DFT results

According to r2SCAN, a Co_Hf center in m-hafnium(IV) oxide (ground-state configuration in each charge state) (remark: the supercell may bias an open shell's anisotropy; not checked against measurements) has a P_min (q = -2, EF at VBM), lowest principal value of the elastic dipole tensor Pij (P > 0 for expansion) of -2.2 eV, an intermediate principal value of the elastic dipole tensor (positive = expansive) for charge state -2, Fermi level at the VBM of 0.2 eV and an elastic dipole tensor, max. principal value (q = -2, EF at VBM, > 0 for expansion) of 7.9 eV.

At the B3LYP-D4/C-PCM level, the aqueous cleavage of the Si-H bond of SiH(SiH3)2-H (a cluster model of silicon) by F⁻ with NH4⁺ (3 further explicit waters, etchant at 1 mol/L, its parts already together, associative path) (remark: this method missed its lab check) shows a free energy difference at 25 °C between the two points that fix the ωB97M-V barrier (upper minus lower) of 113.2 kJ mol⁻¹.

At the optB88-vdW//rev-vdW-DF2 level, the elementary step CH2C(CH)CH2* + O* → CH2C(C)CH2* + OH* on Ru(10-15) (remark: not checked against measurements) shows a ΔE of reaction with adsorbates at infinite separation of -0.42 eV.

At the transition-state theory on HSE06-D3(BJ)//r2SCAN+rVV10 with a ωB97M-V cluster correction level, the etch step (*O)SiF3 + COF2(g) → *OCOF + SiF4(g) (COF2 breaking the last Si-O back bond; once the site has reacted with 1 HF) on amorphous SiO2 with 4.1 × 10¹⁴ F atoms/cm² (at the Si atom initially coordinated to three F at 1.56, 1.57 and 1.57 Å and one O at 1.61 Å, breaking the 1.61 Å bond, 1.45 nm² supercell) (remark: r2SCAN+rVV10 missed its lab check on barriers; one patch of a glass that a learned potential made; one site of one small amorphous model; the surface is metastable, as it has a lower form) shows a log10 reaction rate (s⁻¹ per free site, from gas, 1 Torr, 25 °C) of -21.2, a log10 reaction rate (s⁻¹ per free site, from gas, 1 Torr, 250 °C) of -12.1, a log10 reaction rate (s⁻¹ per free site, from gas, 1 Torr, 600 °C) of -7.0, a decadic logarithm of the barrier-crossing rate constant in s⁻¹ from the adsorbed state at 25 °C of -13.6 and a decadic logarithm of the barrier-crossing rate constant in s⁻¹ from the adsorbed state at 250 °C of -3.4.

According to DD-PBE0 on HSE06 geometries, Vac_O-Vac_O in alpha-quartz germanium(IV) oxide (space group P3_121) (charge -1, spin 1/2, about C2 symmetry, nucleus: Ge with 2 O at 1.83 Å, with the most spin) has a ⁷³Ge quadrupolar coupling constant of 40.5 MHz and a site spin magnetisation (Voronoi-cell integration) of 0.244 electrons.

According to r2SCAN with semicore states, an O atom (bonded to 4 In at 2.18 to 2.31 Å) (the higher in coupling of 2 such) in amorphous-phase In2O3 (non-defective cell, melt-quench realization 4) (remark: such values missed their lab check; a learned potential made the glass) has a ¹⁷O NMR quadrupolar coupling parameter C_Q of 2.93 MHz.

According to r2SCAN, slip by [001] on (110) in NiAl (space group Pm-3m) (under 3% tensile strain along the plane's normal, counting the work against that constant stress) has a magnitude of the slip vector of 2.864 Å.

At the r2SCAN level, a Ga atom (bonded to 5 O; 3.14 Å from the defect) at an O vacancy holding one H (charge -1; as H on metal; the missing O was bonded to 1 In, 1 Ga and 2 Zn; nearest metals Zn at 1.7 Å, Ga at 2.0 Å, Zn at 2.3 Å, In at 2.5 Å and Zn at 3.2 Å) in a-InGaZnO4 (low density, 4.75 g/cc) (remark: such values missed their lab check; a learned potential made the glass; it may ionize in a larger cell; metals trap two of the electrons, and in HSE06 such forms are almost never as stable as charge +1; the sign means little, as η is near 1) shows a C_Q(⁷¹Ga) of -12.8 MHz and a quadrupolar asymmetry parameter ηQ of 0.97.

According to rev-vdW-DF2, an adlayer of NH2 on Mo(111) (1.2 nm² cell) has an eΦ at an adsorbate coverage of 0.8 per nm² of 4.00 eV, an average Bader charge per adsorbate at a coverage of 0.8 nm⁻² of -0.52 e, an eΦ at an adsorbate coverage of 3.3 per nm² of 3.29 eV, an average Bader charge per adsorbate at a coverage of 3.3 nm⁻² of -0.56 e, an eΦ at an adsorbate coverage of 5.8 per nm² of 2.71 eV and an average Bader charge per adsorbate at a coverage of 5.8 nm⁻² of -0.57 e.

According to transition-state theory on rev-vdW-DF2//r2SCAN+rVV10, the reaction [C2H2N3]* + HfCp(NMe2)3 → NMe2* + [C2H2N3]Hf(C5H5)(NMe2)2 (HfCp(NMe2)3 = (cyclopentadienyl)tris(dimethylamido)hafnium) at a full inhibitor layer of 1,2,4-triazole (bound by triazole + NH2* → C2H2N3* + NH3; 3.4 per nm²), less one molecule per cell, on a-Si3N4 with 4.3 NH2/nm² and 4.3 NH/nm² (1.16 nm² surface unit cell, gas-phase pressure of 10 Pa) (remark: not checked against measurements; a lower path may exist; its edge-sharing tetrahedra may be unusually reactive; one patch of a glass that a learned potential made; the slab has a lower form; with estimated vibrations) has a log10 of the surface reaction rate constant relative to the adsorbed state, k in s⁻¹, T = 250 °C of -13.2.

At the harmonic transition-state theory on rev-vdW-DF2 level, the formation of cyclo[CH(SiI2)CHCHCHCH]* and I* from cyclo[CH(SiI3)CHCHCHCH]* on the Si termination of tetragonal MoSi2(112) (remark: this method missed its lab check on barriers; the barrier may be too low, as DFT didn't follow the whole path) shows a log10(k1/s⁻¹), forward step, T = 200 °C of 8.8, a log10(k1/s⁻¹), forward step, T = 300 °C of 9.5, a log10(k1/s⁻¹), forward step, T = 400 °C of 10.0 and a reactive sticking coefficient at 300 °C (log10) of 0.0.

According to PBEsol on HSE06 geometries, a Sb_Ga center in wurtzite gallium mononitride (charge +1, spin 1/2, about C3v symmetry, nucleus: Ga with 4 N at 1.95 Å, 3.05 Å from the atom with the most spin) (remark: the isotropic part lacks core polarization) has a ⁶⁹Ga isotropic hyperfine coupling of -5.13 MHz and a dipolar hyperfine coupling T(⁶⁹Ga) (A∥ = A_iso + 2T) of 0.39 MHz.

At the rev-vdW-DF2//r2SCAN+rVV10 level, the etch step Br2(g) → Br (on 1 Al and 1 N) + Br (on 1 Al) (Br2 breaking its Br-Br bond) on bare (10-10)-oriented AlN substrate (0.93 nm² surface cell) (remark: not checked against measurements; a lower path may exist) shows a barrier height ΔE‡ above the adsorbed pre-reaction complex of 0.09 eV, a ΔE‡ measured from the separated reactants of -1.49 eV and a ΔE‡_rev of 1.00 eV.

At the r2SCAN level, substitutional Bi on the Ge site at the 30° Shockley partial dislocation in germanium (space group Fd-3m) (Burgers vector 1/6⟨112⟩, line along ⟨110⟩, glide plane (111), core structure: glide set, with its core atoms paired along the line, one defect per 16.1 Å of line) shows a shortest interatomic distance from Bi in the bulk crystal (charge state +1) of 2.7 Å and a Löwdin partial charge of Bi in the bulk for the +1 charge state of 0.35 e.

According to PBE0-D3(BJ)//ωB97X-D3(BJ), gaseous Mo(iPrCp)H2⁻ (quintet, anion of: dihydrido(isopropylcyclopentadienyl)molybdenum) (remark: the singlet is spin-contaminated, so the true gap may differ much; a ground state's spin is unsure) has a quintet-to-singlet electronic energy change of 0.36 eV.

At the LDA level, wurtzite GaN with 12.5% Mg and 12.5% Hf on the cation sublattice (σ = 0, Ga36Mg6Hf6N48 SQS (one configuration), homogeneous P reversal, wurtzite → h-BN-like → inverted wurtzite) (remark: the same calculation in r2SCAN+rVV10 missed its lab check; real films switch at far lower fields) shows an Ec (intrinsic, max. path slope, forward) of 23.8 MV/cm and an ideal coercive field from the steepest point of the switching energy profile, backward of 25.2 MV/cm.